First-principles data

When L12 NbRu3 [Pm-3m, no. 221] ((111) surface orientation, in-plane transport direction orthogonal to [10-1], no grain boundaries, purely diffuse surface scattering) is calculated with r2SCAN + a Boltzmann size-effect model (remark: not checked against measurements; its bulk resistivity comes from a calculation that missed its lab check), the thin-film resistivity at 295 K (5 nm thick) is 18.1 μΩ cm, the thin-film resistivity at 295 K (10 nm thick) is 15.4 μΩ cm and the thin-film resistivity at 295 K (20 nm thick) is 14.1 μΩ cm.
We ran LAK on r2SCAN geometries on a Ga atom (bonded to 5 O; 3.38 Å from the defect) at an O vacancy holding one H (charge +1; as H on metal; the missing O was bonded to 1 In, 1 Ga and 1 Zn; nearest metals Ga at 1.7 Å, Zn at 2.1 Å, In at 2.3 Å, Zn at 2.8 Å and Zn at 3.0 Å) in amorphous-phase InGaZnO4 (remark: such values missed their lab check; a learned potential made the glass) and found that its quadrupole coupling C_Q of ⁷¹Ga is 19.2 MHz.
We ran r2SCAN on r2SCAN+rVV10 geometries on an O atom (in CH3O2; bonded to C, and to Si of the surface) of reacted HCOOH (turned into CH3O2 (with H from the slab, on Si)) on H:Si0.5Ge0.5(100)-(2×1) with both atoms of every dimer singly H-terminated (θ = 0.82 nm⁻²) (remark: one random arrangement of the alloy; other products may be lower) and found that its Bader charge of O (ground state) is -1.40 e, its Bader charge of O (with the core hole, counting its charge) is -0.81 e and its adsorbate's gain of Bader electrons with the core hole (which overstates the charge transfer) is 0.22.
We ran r2SCAN+rVV10 on a surface Mo atom (bonded to O and 10 Mo, and to S of the adsorbate; 1.1 Å below the adsorbate-free surface's top heavy atom) beside reacted MeSH (split into CH3S (on Mo) and H (on Mo)) on O(2×1)/Mo(110) with threefold-hollow adsorption at θ_O = 0.5 (θ = 0.89 nm⁻²) (remark: other products may be lower) and found that its bond length Mo-O is 2.08 Å, its shortest bond length Mo-Mo is 2.67 Å, its longest bond length Mo-Mo is 3.18 Å and its bond length Mo-S (to the adsorbate) is 2.40 Å.
We ran RPBE at r2SCAN's lattice on interstitial H in monoclinic HfO2 [P21/c] (charge +1, C1 symmetry, local vibrational mode: the highest of 2, mainly a stretch of O-H) and found that its harmonic wavenumber is 3416 cm-1.
We ran r2SCAN + a wind-force scattering model on the hop of a single Ti impurity into an adjacent Ru vacancy in Ru [P6_3/mmc, no. 194] (2.64 Å hop along (0.33, 0.67, 0.5) in fractional coordinates) (remark: this method missed its lab check; its sign is often wrong in transition metals) and found that its electron-wind coefficient K, the wind's effective charge times the resistivity (negative if pushed along the electron flow) (current along the jump) is 85 μΩ cm, its electron-wind coefficient K, the wind's effective charge times the resistivity (negative if pushed along the electron flow) (current along c) is 75 μΩ cm and its electron-wind coefficient K, the wind's effective charge times the resistivity (negative if pushed along the electron flow) (current across c) is 104 μΩ cm.
We ran ωB97M-V//r2SCAN+rVV10 on the etch step (*O)2SiF2 + HCl(g) → (*O)SiClF2 + *OH (HCl breaking the Si-O back bond; once the site has reacted with 1 HF) on amorphous SiO2 with 4.1 OH per nm² (at a site where one Si atom starts bonded to F at 1.57, F at 1.58, O at 1.59, O at 1.61 Å, 1.45 nm² cell) (remark: not checked against measurements; one patch of a glass that a learned potential made; one site of one small amorphous model; the surface is metastable, as it has a lower form) and found that its adsorption energy before reaction (negative if bound) is -0.38 eV, its reaction energy (from the separated reactants to the product) is 0.01 eV and its reaction energy (from the separated reactants to the product, at the best site found) is -0.08 eV.
When a MoS2 monolayer on a polar single-layer α-In2Se3 substrate (√7×√7 on 2×2 cells, rotated by 19°, the polar layer strained to fit, the polar layer's dipole away from MoS2, which lies on its sixfold side) is calculated with rev-vdW-DF2 with spin-orbit coupling (remark: not checked against measurements), the valence band maximum relative to the vacuum above (at K in the supercell's folded zone) is -6.093 eV, the share of the valence band maximum on layer 1 from the bottom is 0.00 %, the share of the valence band maximum on layer 2 from the bottom is 100 %, the conduction band minimum relative to the vacuum above (at Γ in the supercell's folded zone) is -5.753 eV, the share of the conduction band minimum on layer 1 from the bottom is 80 % and the share of the conduction band minimum on layer 2 from the bottom is 20 %.